At the r²SCAN level, BaBiAsO6 in P312, no. 149 shows a G_VRH of 40.11 GPa, an E_Hill of 105.5 GPa, a single-crystal elastic constant C11 of 198.8 GPa, a single-crystal elastic constant C12 of 101.4 GPa and a single-crystal elastic constant C13 of 50.62 GPa.
According to SevenNet-l3i5 (machine-learned potential), SmSb2O4Cl in P4/mmm has a G_VRH of 32.48 GPa, an E_Hill of 84.64 GPa, a single-crystal elastic constant C11 of 165.4 GPa, a single-crystal elastic constant C12 of 84.40 GPa, a single-crystal elastic constant C13 of 29.17 GPa and a single-crystal elastic constant C33 of 86.67 GPa.
According to PET-OMAD-S (machine-learned potential), TiNb4 in C2/m, no. 12 has a G_VRH of 19.05 GPa, an E_Hill of 54.61 GPa, a Poisson's ratio (Voigt–Reuss–Hill average) of 0.433, a longitudinal wave velocity of the polycrystalline aggregate of 4.478 km s⁻¹, a transverse sound velocity v_t of the polycrystalline aggregate of 1.537 km s⁻¹ and a θ_D^el of 201.3 K.
At the r²SCAN level, CePtSi in P63/mmc shows a G_VRH of 41.60 GPa, an E_Hill of 112.1 GPa, a single-crystal elastic constant C11 of 220.0 GPa, a single-crystal elastic constant C12 of 137.2 GPa, a single-crystal elastic constant C13 of 84.37 GPa and a single-crystal elastic constant C33 of 126.9 GPa.
At the PBEsol level, LiAgPb2S3 in Cm, no. 8 (on the lattice of NaLiPb2S3) shows a G_VRH of 14.23 GPa, an E_Hill of 34.61 GPa, a Poisson's ratio (Voigt–Reuss–Hill average) of 0.216, a longitudinal wave velocity of the polycrystalline aggregate of 2.601 km s⁻¹ and a transverse sound velocity v_t of the polycrystalline aggregate of 1.565 km s⁻¹.
At the PET-OMat-S (machine-learned potential) level, TaHg3 in P-6m2, no. 187 (on the lattice of TaAu3) shows a G_VRH of 46.51 GPa, an E_Hill of 129.5 GPa, a single-crystal elastic constant C11 of 238.7 GPa, a single-crystal elastic constant C12 of 178.7 GPa, a single-crystal elastic constant C13 of 167.2 GPa and a single-crystal elastic constant C33 of 317.6 GPa.
At the PET-OMat-S (machine-learned potential) level, TaRuW2Mo2 in I4/mmm, no. 139 shows a G_VRH of 95.93 GPa, an E_Hill of 255.3 GPa, a single-crystal elastic constant C11 of 383.1 GPa, a single-crystal elastic constant C12 of 182.8 GPa, a single-crystal elastic constant C13 of 189.7 GPa and a single-crystal elastic constant C33 of 371.0 GPa.
At the PET-OMat-S (machine-learned potential) level, Mo3Ta5 in P4/mmm, no. 123 shows a G_VRH of 55.54 GPa, an E_Hill of 153.2 GPa, a single-crystal elastic constant C11 of 325.9 GPa, a single-crystal elastic constant C12 of 155.4 GPa, a single-crystal elastic constant C13 of 156.9 GPa and a single-crystal elastic constant C33 of 320.5 GPa.
At the PBEsol level, CaIn2GeO6 in R-3, no. 148 shows a G_VRH of 59.91 GPa, an E_Hill of 150.3 GPa, a single-crystal elastic constant C11 of 271.8 GPa, a single-crystal elastic constant C12 of 102.5 GPa and a single-crystal elastic constant C13 of 40.18 GPa.
At the MACE-MPA-0 (machine-learned potential) level, NaGaAsH in P6_3mc, no. 186 shows a G_VRH of 18.80 GPa, an E_Hill of 47.12 GPa, a single-crystal elastic constant C11 of 73.57 GPa, a single-crystal elastic constant C12 of 22.31 GPa, a single-crystal elastic constant C13 of 17.87 GPa and a single-crystal elastic constant C33 of 38.54 GPa.
According to PET-OMat-S (machine-learned potential), Ni3Au4 in I4/mmm, no. 139 has a G_VRH of 29.32 GPa, an E_Hill of 82.70 GPa, a single-crystal elastic constant C11 of 173.4 GPa, a single-crystal elastic constant C12 of 139.3 GPa, a single-crystal elastic constant C13 of 148.9 GPa and a single-crystal elastic constant C33 of 162.5 GPa.
At the SevenNet-l3i5 (machine-learned potential) level, Fe2NiAl2B2 in Cmmm, no. 65 shows a G_VRH of 76.20 GPa, an E_Hill of 198.2 GPa, a Poisson's ratio (Voigt–Reuss–Hill average) of 0.301, a longitudinal wave velocity of the polycrystalline aggregate of 6.791 km s⁻¹, a transverse sound velocity v_t of the polycrystalline aggregate of 3.625 km s⁻¹ and a θ_D^el of 558.4 K.
At the MACE-MPA-0 (machine-learned potential) level, Ca3PbSe4 in P4/mmm shows a G_VRH of 28.64 GPa, an E_Hill of 71.67 GPa, a single-crystal elastic constant C11 of 86.36 GPa, a single-crystal elastic constant C12 of 38.65 GPa, a single-crystal elastic constant C13 of 21.13 GPa and a single-crystal elastic constant C33 of 97.32 GPa.
According to PET-MAD-S 1.6+D3(BJ) (machine-learned potential), CdZn3Se3Te in Imm2, no. 44 has a G_VRH of 23.56 GPa, an E_Hill of 61.89 GPa, a largest normal-mode wavenumber at the simulation cell's Brillouin-zone center of 213.5 cm-1, an energy per atom referenced to the R3m atomic arrangement of 3.080 meV per atom, a Poisson's ratio (Voigt–Reuss–Hill average) of 0.313 and a longitudinal wave velocity of the polycrystalline aggregate of 3.949 km s⁻¹.
At the PET-OMat-S (machine-learned potential) level, Mg2HgZnSe4 in R3m, no. 160 shows a G_VRH of 16.78 GPa, an E_Hill of 44.87 GPa, a single-crystal elastic constant C11 of 72.13 GPa, a single-crystal elastic constant C12 of 33.37 GPa, a single-crystal elastic constant C13 of 30.47 GPa and a single-crystal elastic constant C33 of 79.85 GPa.
At the Stillinger-Weber (force field) level, Cd2Hg2SeTe3 in P1, no. 1 shows a G_VRH of 18.31 GPa, an E_Hill of 48.31 GPa, a largest normal-mode wavenumber at the simulation cell's Brillouin-zone center of 220.6 cm-1, an energy per atom referenced to the Amm2 atomic arrangement of 4.896 meV per atom, a Poisson's ratio (Voigt–Reuss–Hill average) of 0.320 and a longitudinal wave velocity of the polycrystalline aggregate of 3.143 km s⁻¹.
According to GAM, CO2 in I-42d has a G_VRH of 135.0 GPa, an E_Hill of 313.7 GPa, a single-crystal elastic constant C11 of 324.5 GPa, a single-crystal elastic constant C12 of -20.29 GPa and a single-crystal elastic constant C13 of 125.7 GPa. Experimentally, CO2 (solid, Pa-3) has a Young's modulus of 13.12 GPa (80 K).
According to PET-MAD-S 1.6 (machine-learned potential), In3B2As4Sb in Cm, no. 8 has a G_VRH of 39.91 GPa, an E_Hill of 99.95 GPa, a Poisson's ratio (Voigt–Reuss–Hill average) of 0.252, a Vickers hardness H_V from an empirical formula of 6.027 GPa, a longitudinal wave velocity of the polycrystalline aggregate of 4.567 km s⁻¹ and a transverse sound velocity v_t of the polycrystalline aggregate of 2.629 km s⁻¹.
According to MACE-MPA-0 (machine-learned potential), BaAu2Si in P63/mmc has a G_VRH of 16.36 GPa, an E_Hill of 44.32 GPa, a single-crystal elastic constant C11 of 90.26 GPa, a single-crystal elastic constant C12 of 54.44 GPa, a single-crystal elastic constant C13 of 35.75 GPa and a single-crystal elastic constant C33 of 53.15 GPa.
At the LDA level, InCoS2 in R-3m, no. 166 (on the lattice of AuCoS2) (remark: doubtful: a control may not isolate what it is meant to, or may not be quite as described) shows a G_VRH of 36.94 GPa, an E_Hill of 102.7 GPa and a single-crystal elastic constant C44 of 15.92 GPa.
According to PET-OMAD-S (machine-learned potential), MgHg2S3 in Cm, no. 8 (Cm order) has a G_VRH of 15.59 GPa, an E_Hill of 42.87 GPa, a largest normal-mode wavenumber at the simulation cell's Brillouin-zone center of 337.8 cm-1, an energy per atom referenced to the Cc atomic arrangement of 1.160 meV per atom, a Poisson's ratio (Voigt–Reuss–Hill average) of 0.375 and a longitudinal wave velocity of the polycrystalline aggregate of 3.624 km s⁻¹.
According to r²SCAN+D3(BJ), C16H22S8 in P-1, no. 2 has a G_VRH of 4.00 GPa, an E_Hill of 10.54 GPa and a Poisson's ratio (Voigt–Reuss–Hill average) of 0.317.
At the PET-MAD-S 1.6 (machine-learned potential) level, Sc3As2Se in P-3m1, no. 164 shows a G_VRH of 53.63 GPa, an E_Hill of 132.0 GPa, a single-crystal elastic constant C11 of 151.7 GPa, a single-crystal elastic constant C12 of 41.84 GPa, a single-crystal elastic constant C13 of 53.34 GPa and a single-crystal elastic constant C33 of 135.1 GPa.
According to CHGNet 0.3.0 (machine-learned potential), Ba2FePbO6 in Fm-3m, no. 225 (remark: not the ground state) has a G_VRH of 34.66 GPa, an E_Hill of 93.50 GPa, a Poisson's ratio (Voigt–Reuss–Hill average) of 0.349, a longitudinal wave velocity of the polycrystalline aggregate of 4.568 km s⁻¹, a transverse sound velocity v_t of the polycrystalline aggregate of 2.201 km s⁻¹ and a θ_D^el of 300.6 K.
At the PBEsol level, Ga2AlN2P in Imm2, no. 44 shows a G_VRH of 78.85 GPa, an E_Hill of 199.0 GPa, a Poisson's ratio (Voigt–Reuss–Hill average) of 0.262, a Vickers hardness H_V from an empirical formula of 11.91 GPa, a longitudinal wave velocity of the polycrystalline aggregate of 7.319 km s⁻¹ and a transverse sound velocity v_t of the polycrystalline aggregate of 4.158 km s⁻¹.
According to MACE-MPA-0 (machine-learned potential), NaLaZr2O6 in P4/mmm has a G_VRH of 69.29 GPa, an E_Hill of 182.5 GPa, a single-crystal elastic constant C11 of 295.8 GPa, a single-crystal elastic constant C12 of 82.24 GPa, a single-crystal elastic constant C13 of 105.8 GPa and a single-crystal elastic constant C33 of 322.5 GPa.
According to SevenNet-l3i5 (machine-learned potential), LaAu2GaO4 in C2/m has a G_VRH of 26.26 GPa, an E_Hill of 72.42 GPa, a Poisson's ratio (Voigt–Reuss–Hill average) of 0.379, a longitudinal wave velocity of the polycrystalline aggregate of 3.965 km s⁻¹, a transverse sound velocity v_t of the polycrystalline aggregate of 1.749 km s⁻¹ and a θ_D^el of 232.7 K.
At the PET-OMat-S (machine-learned potential) level, Hf2V2CN3 in Cmmm, no. 65 shows a G_VRH of 150.8 GPa, an E_Hill of 375.0 GPa, a Poisson's ratio (Voigt–Reuss–Hill average) of 0.243, a longitudinal wave velocity of the polycrystalline aggregate of 6.666 km s⁻¹, a transverse sound velocity v_t of the polycrystalline aggregate of 3.884 km s⁻¹ and a θ_D^el of 583.1 K.
According to PET-OMAD-S (machine-learned potential), ZrIr2Pt in P4/mmm, no. 123 has a G_VRH of 150.9 GPa, an E_Hill of 379.1 GPa, a single-crystal elastic constant C11 of 416.6 GPa, a single-crystal elastic constant C12 of 180.7 GPa, a single-crystal elastic constant C13 of 184.2 GPa and a single-crystal elastic constant C33 of 405.7 GPa.
At the r²SCAN+D3(BJ) level, GeP in P-3m1 (remark: doubtful: it relaxed to a cell whose proportions differ from the given one's by over 8%) shows a G_VRH of 28.64 GPa, an E_Hill of 68.29 GPa, a single-crystal elastic constant C11 of 163.8 GPa, a single-crystal elastic constant C12 of 33.22 GPa, a single-crystal elastic constant C13 of 17.00 GPa and a single-crystal elastic constant C33 of 20.54 GPa.
According to EAM (force field), Ta2Al3Ti2 in R-3m, no. 166 has a G_VRH of 28.11 GPa, an E_Hill of 77.67 GPa, a single-crystal elastic constant C11 of 161.9 GPa, a single-crystal elastic constant C12 of 86.54 GPa, a single-crystal elastic constant C13 of 73.90 GPa and a single-crystal elastic constant C33 of 193.1 GPa.
At the r²SCAN level, Li2HgGeS2Se2 in Fmm2, no. 42 shows a G_VRH of 17.24 GPa, an E_Hill of 45.14 GPa, a Poisson's ratio (Voigt–Reuss–Hill average) of 0.309, a longitudinal wave velocity of the polycrystalline aggregate of 3.679 km s⁻¹ and a transverse sound velocity v_t of the polycrystalline aggregate of 1.933 km s⁻¹.